MgGeBr6 in R3, sheet, 2 layers | PBEsol+D3(BJ) (remark: doubtful) | mean electron effective mass 0.87 electron masses
GeCN2O in Cc | DFT (PBE) | mean electron effective mass 0.81 electron masses